Computed values

formula; space group; case; theory; result
Zn4HgSeTe4; P1; -; vdW-DF-cx; mean electron effective mass 0.07 m_e
SbAlPAs; I41md; -; DFT (PBEsol); volume 20.0 Å³/atom
SrMnCl4; P2/m; at the lattice parameters of CaMnCl4; MGGAC; net magnetic moment 0.83 μB/atom
MgScRhPt; P4/nmm; -; DFT (r2SCAN); volume 16.1 Å³/atom
cubic Pb2ScTaO6; Fm-3m; -; DFT (PBEsol); hole mass (harmonic mean over directions) 0.459 m_e
La3Ta2N5O2; I4/mmm; -; DFT (r2SCAN); formation energy -2.20 eV/atom
Pt7Ni2; P-31m; ferromagnetic configuration; DFT (PBEsol); "density of states within about 0.4 eV of the Fermi level 1.452 states/eV per atom; spin polarisation near the Fermi level -28.79 %; largest spin moment on one atom 0.835 μB"
Ti4TaC5; I4/m; at p = 15 GPa; hybrid DFT (HSE06); calculated band gap 0.00 eV